Q: What does r²SCAN give for the coincidence interface of B20 CoSi(001) with Ti(0001) (CSL-type match of 6:15 surface cells, in-plane rotation 0°, Ti strain 3.4% and -0.5%) (remark: this method missed its lab check; an idealized interface; the partner is strained, as a thick film wouldn't be; the partner has distorted; the interface was relaxed in a higher electronic state; its electronic or magnetic state is unsure)?
A: The work of adhesion, W_ad is 3.89 J/m^2.

Task: estimate the HSE06 on r2SCAN geometries result for an O atom (bonded to 2 In, 1 Ga and 1 Zn; 3.48 Å from the defect) at an O vacancy (charge 0; the missing O was bonded to 2 In, 1 Ga and 1 Zn; nearest metals Ga at 1.6 Å, In at 1.8 Å, Zn at 2.3 Å, In at 2.7 Å and In at 3.5 Å) in amorphous In-Ga-Zn oxide (In:Ga:Zn = 5:1:6) (remark: such values missed their lab check; a learned potential made the glass).
Answer: NQCC C_Q for ¹⁷O 2.70 MHz

Q: What does r2SCAN+rVV10 give for bis(ethylcyclopentadienyl)ruthenium adsorbed on a full inhibitor layer of acetic acid (bound by AcOH → C2H3O2* + ½ H2; 7.6 per nm²), less one molecule per cell, on bare Ru(0001) slab (1.57 nm² surface unit cell) (remark: not checked against measurements)?
A: The ΔE_ads for the molecularly adsorbed state (negative = stable) is -0.65 eV.

Q: What does r2SCAN+rVV10 give for the reaction SiMe3(NMe2) → C5H14NSi* + H* (by C-H scission; SiMe3(NMe2) = (dimethylamino)trimethylsilane) on bare WC(0001), ending in W (0.88 nm² cell)?
A: The atoms-in-molecules (AIM) charge of the reacting W atom at the transition state is 0.95 e, the atoms-in-molecules (AIM) charge of the reacting C atom at the transition state is -1.05 e and the atoms-in-molecules (AIM) charge of the reacting H atom at the transition state is -0.14 e.

Task: estimate the RPBE result for Al self-diffusion along the coherent interface of Al(111) with Ti-terminated TiN(111) (coincidence-site match of 1:1 surface cells, θ = 0°, TiN strain -5.6%, -5.6%) (remark: the same calculation in r2SCAN missed its lab check; an idealized interface).
Answer: Al vacancy formation energy 0.63 eV

Q: What does HSE06+rVV10 on r2SCAN+rVV10 geometries give for single Li adatom on a free-standing pristine 1T-TiS2 monolayer (remark: not checked against measurements)?
A: The trans-sheet penetration energy barrier measured from the as-landed position is 3.06 eV.

Task: estimate the r2SCAN+rVV10 result for an unsupported 8-cation-layer slab model of the (100) surface of cubic fluorite CeO2 (Fm-3m) (pristine surface) (remark: not checked against measurements).
Answer: surface energy per unit area (mean of both faces) 1.93 J/m^2, energy relative to the bulk cubic (fluorite, Fm-3m) phase 442.8 meV per cation and absolute electrostatic potential energy difference between the vacuum regions on either side of the slab 0.00 eV

Task: estimate the harmonic transition-state theory on r2SCAN+rVV10//rev-vdW-DF2 result for the reaction Mo(CH3C(CH2)(CH3)N)((CH3)3CN)(N(CH3)2)2* → Mo((CH3)3CN)(N(CH3)2)2* + CH3C(CH2)(CH3)N* on Mo(321) (remark: the same calculation in rev-vdW-DF2 missed its lab check on barriers).
Answer: decadic logarithm of the forward rate coefficient in s⁻¹ at 200 °C 3.1, decadic logarithm of the forward rate coefficient in s⁻¹ at 300 °C 4.8, decadic logarithm of the forward rate coefficient in s⁻¹ at 400 °C 6.0 and log10 of the reverse rate coefficient in s⁻¹ per surface site at 300 °C, for unit coverages of the reacting species -11.4

Task: estimate the ωB97M-V//ωB97X-D3(BJ) result for the gas-phase dissociative electron attachment e⁻ + SiBr → Si⁻ + Br (remark: not checked against measurements).
Answer: thermochemical onset at 0 K 2.45 eV

Task: estimate the r2SCAN-D4//ωB97X-D3(BJ) result for dissociative ionization of gas-phase NbOBr2 by electron impact to give NbBr2⁺ + O + 2e⁻ (remark: not checked against measurements).
Answer: thermochemical onset at 0 K 15.28 eV

Task: estimate the r2SCAN-D4//ωB97X-D3(BJ) result for gaseous MoCpCl⁺ (quartet, cation of: chloro(cyclopentadienyl)molybdenum) (remark: the doublet is spin-contaminated, so the true gap may differ much).
Answer: E_el(doublet) − E_el(quartet) 0.52 eV

Q: What does r2SCAN+rVV10 give for the reaction O-Mo(NtBu)2(NMe2)* + H2O → O-Mo(NtBu)2(OH)* + HNMe2 (co-reactant's ligand exchange; following O-H* + Mo(NtBu)2(NMe2)2 → O-Mo(NtBu)2(NMe2)* + HNMe2; the grafted Mo is bonded to one O of the surface) on SiO2(101) surface (α-cristobalite) bearing 4.9 OH/nm² as single silanols (surface cell area 1.63 nm²)?
A: The transition-state interatomic distance of the Mo–O bond made in the reaction is 2.60 Å, the transition-state interatomic distance of the H–O bond made in the reaction is 1.57 Å, the transition-state interatomic distance of the H–N bond made in the reaction is 1.33 Å, the TS bond length of the shorter of the two O–H bonds that are cleaved is 1.01 Å, the transition-state interatomic distance of the O–H bond broken in the reaction, larger of two values is 1.17 Å and the R(Mo-N) in the transition-state geometry, bond broken is 2.09 Å.

Q: What does r2SCAN+rVV10 give for layered hexagonal (held flat) AlN with Y on 16.7% of the cation sites, with the dopants filling adjacent basal planes in turn (stress-free, Al40Y8N48 cell)?
A: The volume per cation site is 22.06 Å³ and the c/a ratio is 1.242.

Q: What does PBEsol on rescaled r2SCAN geometries give for a free-standing 3.03 nm thick (110) film of Al3Sc (space group Pm-3m) (21 atomic layers, both faces Al-terminated, 300 K, current along [001]) (remark: not checked against measurements)?
A: The G_ball/W (ΔE_F = -0.2 eV) is 21.7 G₀/nm, the G_ball/W (ΔE_F = -0.1 eV) is 21.7 G₀/nm, the G_ball/W (ΔE_F = +0.1 eV) is 18.4 G₀/nm and the G_ball/W (ΔE_F = +0.2 eV) is 18.4 G₀/nm.

Q: What does HSE give for Al on Si's site in 4H-SiC (space group P63mc) (4H polytype, charge 0, spin 1/2, on the hexagonal site of Si, about C1 symmetry, nucleus: C with 4 Si at 1.88 to 1.90 Å, 3.01 Å from the atom with the most spin) (remark: the cell is far too small for this state; sensitive to the k-mesh; rough, as it's sensitive to the k-mesh)?
A: The ¹³C isotropic hyperfine parameter a_iso is 4.39 MHz and the dipolar ¹³C hyperfine coupling constant T (A∥ = a_iso + 2T) is 6.39 MHz.

Task: estimate the ωB97M-V//ωB97X-D3(BJ) result for the gas-phase dissociation SnCl3(NEt2) → SnCl2(NEt2) + Cl (remark: not checked against measurements).
Answer: bond dissociation energy D_0 3.33 eV

Task: estimate the harmonic transition-state theory on r2SCAN+rVV10//rev-vdW-DF2 result for the reaction cyclo[CH(SiH)CHCHCHCH]* → cyclo[CH(Si)CHCHCHCH]* + H* on Ni/Si-terminated NiSi(010) (axes b < a < c) (remark: the same calculation in rev-vdW-DF2 missed its lab check on barriers; a lower minimum than the products' lies just after the saddle).
Answer: log10 of the reverse rate coefficient in s⁻¹ per surface site at 300 °C, for unit coverages of the reacting species 11.5

Task: estimate the r²SCAN result for 1T-CS2Ta2 (r2SCAN-optimized geometry) (remark: without dispersion, so weakly bound layers or chains may lie too far apart).
Answer: mean Fermi velocity v_F 6.66 ×10⁵ m/s

Q: What does binary-encounter-Bethe (BEB) theory on Hartree-Fock orbitals with an ωB97M-V threshold give for gaseous MnCl(CO)3 (name: tricarbonylchloromanganese) (remark: not checked against measurements; its ionization threshold is unsure; Hartree-Fock's electronic state may differ from DFT's)?
A: The σ_max (total electron-impact ionization) is 13.0 Å² and the incident electron energy at maximum ionization cross section is 98 eV.

Q: What does r2SCAN-D4/SMD//B3LYP-D4 give for the aqueous cleavage of the Ga-O bond of Ga(OH)2(H2O)-OGa(OH)2(H2O) (a cluster model of Ga2O3) by HBr (3 further explicit waters, etchant at 1 mol/L, its parts already together, a path on which the metal first binds the new group) (remark: this method missed its lab check; includes the metal's uptake of water; the metal may hold too few waters; forms with a further bridge, which can be much lower, were left out)?
A: The G(reactant complex) − G(separated reactants) at 25 °C is -19.8 kJ/mol, the relative free energy of the pre-cleavage intermediate carrying a new non-aqua ligand on the metal (25 °C, sum of isolated reactants set to zero) is -46.8 kJ/mol, the ΔG‡(TS2) with respect to the separated reactants for Ga–O bond scission at 25 °C is -11.6 kJ/mol and the ΔG_PC relative to isolated reactants (T = 25 °C) is -38.8 kJ/mol.

Task: estimate the HSE06 on r2SCAN geometries result for an O atom (bonded to 1 In, 1 Ga and 2 Zn; 3.51 Å from the defect) at interstitial H (charge -1; as H on metal; nearest metals Ga at 1.6 Å, Ga at 2.4 Å, Zn at 2.5 Å, Zn at 3.0 Å and In at 3.5 Å) in amorphous In-Ga-Zn oxide (In:Ga:Zn = 2:2:1) (remark: such values missed their lab check; a learned potential made the glass; usually not the lowest form at this charge; includes a lasting rearrangement of the glass).
Answer: NQCC C_Q for ¹⁷O 2.23 MHz

Task: estimate the HSE06 (partly with r2SCAN force constants) + T-matrix and Boltzmann transport result for a titanium-on-indium substitution (Ti(In)) in AsIn (q = +1, no scattering by free electrons or holes) (remark: the same calculation in r2SCAN missed its lab check on dopants that give free carriers; the defect's scattering is probably a little low).
Answer: defect concentration for a 10% reduction in lattice thermal conductivity at 300 K 1.5e+19 cm⁻³ and defect concentration for a 50% reduction in lattice thermal conductivity at 300 K 2.1e+20 cm⁻³

Task: estimate the RPBE ΔSCF on r2SCAN+rVV10 geometries result for a Cl atom (bonded to 3 Rh of the surface) of reacted SiMe2Cl2 (split into C2H6ClSi (on Rh) and Cl (on Rh)) on Rh(111) (clean surface) (adsorbed at a surface density of 1.01 × 10¹⁴ per cm²) (remark: not checked against measurements; other products may be lower).
Answer: core-level Cl 2p3/2 binding-energy shift (relative to Cl bonded to Si in gaseous SiMe2Cl2, after adding the adsorbate-free surface's work function) -2.05 eV

Task: estimate the r2SCAN+rVV10 result for acetic acid adsorbed on fluorinated wurtzite ZnO(10-10), with 11.9 F per nm² (adsorbed as the whole molecule, 0.75 per square nanometre) (remark: the surface is metastable, as it has a lower form).
Answer: shortest O-Zn bond length between adsorbate and surface 2.12 Å, shortest O-H···O hydrogen bond length, from the adsorbate's H to the acceptor 1.39 Å, largest Δr(O–H) upon adsorption 0.111 Å, largest Δr(C–O) upon adsorption -0.077 Å and largest adsorption-induced change in C-C bond length -0.014 Å

Task: estimate the HSE result for free-standing 2H-WS2 monolayer with an adsorbed Cr atom (remark: not checked against measurements).
Answer: binding energy of the free neutral atom to the sheet (positive if bound) 0.48 eV

Q: What does rev-vdW-DF2 give for a parallel bilayer of MoS2 in AbA BcB stacking (sites lettered from the bottom, anions in capitals, in an applied vertical field D/ε0, positive upward, atoms held fixed) (remark: not checked against measurements)?
A: The α_⊥/(ε_0A) (electronic polarizability normalized by area A, slope of potential step vs. field) is 10.43 Å.

Task: estimate the GGA-PBEsol result for As replacing Si at the (103)[010] STGB in C11b WSi2 (1 solute atom per 1.00 nm²) (remark: not checked against measurements).
Answer: solute-induced change in the work of separation per solute atom in the Rice-Wang model, lowest-energy site on either fracture surface (negative = embrittling) -0.93 eV

Q: What does r2SCAN+rVV10//rev-vdW-DF2 give for the reaction Ti(N(CH3)2)2(Cp)* → Ti(N(CH3)2)2* + (Cp)* on Si-terminated C49-TiSi2(021) (axes a < c < b) (remark: the same calculation in rev-vdW-DF2 missed its lab check; only an estimate, as no saddle converged)?
A: The intrinsic activation energy of the surface step, from the adsorbed reactant is 1.53 eV.

Task: estimate the a collision-limit estimate on ωB97M-V//PBE0-D3(BJ) result for the gas-phase reaction ZrCl2(NH2)2 → ZrCl2(NH2) + NH2 (remark: not checked against measurements).
Answer: log10 of an upper bound on the high-pressure rate constant in s⁻¹ at 200 °C -27.7, log10 of an upper bound on the high-pressure rate constant in s⁻¹ at 300 °C -19.8 and log10 of an upper bound on the high-pressure rate constant in s⁻¹ at 400 °C -14.3

Task: estimate the RPBE//rev-vdW-DF2 result for Ti(CH3CH(CH2)CH3)Cl3* dissociation to TiCl3* and CH3CH(CH2)CH3* on Al-terminated Al3Ti(110).
Answer: intrinsic activation energy of the surface step, from the adsorbed reactant 0.46 eV

Q: What does RPBE + dilute-defect thermodynamics give for antisite nickel on the aluminum sublattice (Ni(Al)) in orthorhombic Al3Ni5 (space group Cmmm) (site multiplicity 2, site symmetry mmm, a < b) (remark: not checked against measurements)?
A: The effective defect formation energy E_f,eff from the local Arrhenius slope of concentration at 300 °C, stoichiometric compound is 0.41 eV, the Arrhenius formation energy at 300 °C in Al-rich material (0.2 at.% excess Al) is 0.83 eV and the Arrhenius formation energy at 300 °C in Ni-rich material (0.2 at.% excess Ni) is 0.00 eV.

Q: What does GGA-PBEsol give for N at the coincidence interface of Ir(111) with TiN(001) (one solute atom per 1.02 nm², matched at 16:11 surface cells, rotated by 4.3°, TiN strained by 3.6% and 0.3%) (remark: not checked against measurements; an idealized interface, with no sites tried inside the TiN)?
A: The minimum segregation energy over all sites, relative to an interstitial site in bulk Ir (negative if bound) is -2.23 eV.